Simulation summary

Calculations on CoGa2Al6 in P-62m with HSE06 yield a density of states within about 0.2 eV of the Fermi level of 0.207 states/eV per atom.